DFT results

Task: estimate the LDA+U result for a substitutional Mn impurity at the Nb site (3-fold site) in hexagonal perovskite Ba$_{5}$Nb$_{4}$O$_{15}$ (1 in 4).
Answer: total magnetic moment per cell 2 μB and largest atomic spin magnetic moment 2.386 μB

Q: What does r2SCAN give for a neutral Ba self-interstitial in BaCrSeO$_{6}$ (space group C2) (27-atom cell)?
A: The total magnetic moment per cell is 8.001 μB and the largest atomic spin magnetic moment is 2.746 μB.

Q: What does r2SCAN give for a substitutional In impurity at the vanadium site (4-fold site) in Sc$_{2}$VO$_{5}$ (space group I-4) (1 in 5)?
A: The total magnetic moment per cell is 3 μB and the largest atomic spin magnetic moment is 0.629 μB.

Task: estimate the r2SCAN result for N substituting for O in Cs4RbCuO2Se (space group P4/mmm) (1 in 8).
Answer: total magnetic moment per cell 1 μB and largest atomic spin magnetic moment 0.500 μB

Task: estimate the r²SCAN+rVV10 result for a neutral W vacancy in MoWS2Te2 (space group P-6m2) (24-atom cell) (remark: doubtful: the moment doesn't fit the electron count, so bands are partly filled on this k-mesh).
Answer: total magnetic moment per cell 1.499 μB and largest atomic spin magnetic moment 0.183 μB

Q: What does PBEsol give for a neutral Sn vacancy defect in U$_{2}$Ir$_{2}$Sn (space group P4/mbm) (30-atom cell) (remark: doubtful)?
A: The total magnetic moment per cell is 9.009 μB.

Task: estimate the LDA+U result for a substitutional Mn impurity at the Al site in sapphire (aluminum(III) oxide) (1 in 16).
Answer: total magnetic moment per cell 4 μB and largest atomic spin magnetic moment 3.677 μB

Task: estimate the PBEsol+SOC result for a substitutional N impurity at the O site in LiH$_{2}$OCl (space group Pmma) (1 in 8).
Answer: total magnetic moment per cell 1 μB, largest atomic spin magnetic moment 0.581 μB and maximum absolute site-resolved orbital moment m$_{orb}$ 0.001 μB

Task: estimate the SOGGA result for a substitutional Ti impurity at the Mo site in wolframite-type nickel(II) molybdate (1 in 8) (remark: not the ground state).
Answer: total magnetic moment per cell 14.03 μB and largest atomic spin magnetic moment 1.445 μB

Task: estimate the r2SCAN result for a substitutional Mn impurity at the Cd site in tetragonal copper cadmium germanium selenide (1 in 4).
Answer: total magnetic moment per cell 5 μB and largest atomic spin magnetic moment 4.430 μB

Q: What does r²SCAN+rVV10 give for a substitutional Fe impurity at the Sn site in stannic sulfide (space group Fd-3m) (25% Fe)?
A: The total magnetic moment per cell is 2 μB and the largest atomic spin magnetic moment is 2.048 μB.

Q: What does r2SCAN give for a substitutional Re impurity at the Ge site in pyrite-type GeN$_{2}$ (space group Pa-3) (1 in 8)?
A: The total magnetic moment per cell is 3 μB.

Q: What does MS-PBEl give for a substitutional Ca impurity at the Y site in yttrium oxytungstate (space group P4$_{2}$/mnm) (1 in 8) (remark: doubtful: the moment doesn't fit the electron count, so bands are partly filled on this k-mesh)?
A: The total magnetic moment per cell is 0.894 μB and the largest atomic spin magnetic moment is 0.063 μB.

Q: What does LDA give for a substitutional N impurity at the O site (4-fold site) in RbFeS$_{2}$O$_{8}$ (space group P-3) (1 in 24) (remark: not the ground state)?
A: The total magnetic moment per cell is 16 μB and the largest atomic spin magnetic moment is 4.129 μB.

Task: estimate the rev-vdW-DF2 result for a substitutional Fe impurity at the Te site (6-fold site) in Te$_{4}$O$_{9}$ (space group R-3) (1 in 8) (remark: doubtful: the moment doesn't fit the electron count, so bands are partly filled on this k-mesh).
Answer: total magnetic moment per cell 2.242 μB and largest atomic spin magnetic moment 2.145 μB

Q: What does r²SCAN+rVV10 give for neutral antisite Th on the K sublattice (4-fold site) in K$_{4}$ThO$_{4}$ (space group C2/m) (27-atom cell)?
A: The total magnetic moment per cell is 1 μB and the largest atomic spin magnetic moment is 0.021 μB.

Task: estimate the r²SCAN+rVV10 result for a neutral H vacancy defect (12-fold site) in Ba$_{2}$CdH$_{6}$ (space group I4/mmm) (45-atom cell).
Answer: total magnetic moment per cell 1 μB and largest atomic spin magnetic moment 0.037 μB

Q: What does PBEsol+D3(BJ) give for a substitutional Cd impurity at the Al site (site 1 of 2) in GaAl$_{3}$As$_{4}$ (space group I-42m) (1 in 12) (remark: doubtful)?
A: The total magnetic moment per cell is 0.015 μB and the largest atomic spin magnetic moment is 0.002 μB.

Q: What does r²SCAN+rVV10 give for a substitutional Mn impurity at the Mg site in Mg$_{2}$PdZn$_{5}$ (space group I4/mmm) (1 in 8) (remark: doubtful)?
A: The total magnetic moment per cell is 3.325 μB.

Q: What does r2SCAN give for N substituting for O (next to 1 Nb) in ZrNbO4F (space group P2221) (1 in 16)?
A: The total magnetic moment per cell is 1 μB and the largest atomic spin magnetic moment is 0.651 μB.

Q: What does r2SCAN give for a substitutional Cr impurity at the Sn site (site 2 of 3) in Sn$_{3}$GeS$_{3}$Se$_{5}$ (space group P3m1) (1 in 12)?
A: The total magnetic moment per cell is 2.041 μB and the largest atomic spin magnetic moment is 2.896 μB.

Task: estimate the LDA result for a neutral Se vacancy defect in a sheet of Hf$_{5}$S$_{8}$Se$_{2}$ (30-atom cell) (remark: doubtful: the moment doesn't fit the electron count, so bands are partly filled on this k-mesh).
Answer: total magnetic moment per cell 0.683 μB and largest atomic spin magnetic moment 0.202 μB

Task: estimate the PBEsol result for a substitutional Cl impurity at the S site (site 3 of 4) in AgS$_{2}$ (space group Cc) (1 in 32).
Answer: total magnetic moment per cell 1 μB and largest atomic spin magnetic moment 0.220 μB

Task: estimate the r2SCAN result for neutral antisite Pb on the Te sublattice in Pb$_{4}$SSe$_{2}$Te (space group P2/m) (32-atom cell) (remark: doubtful: the moment doesn't fit the electron count, so bands are partly filled on this k-mesh).
Answer: total magnetic moment per cell 1.777 μB and largest atomic spin magnetic moment 0.465 μB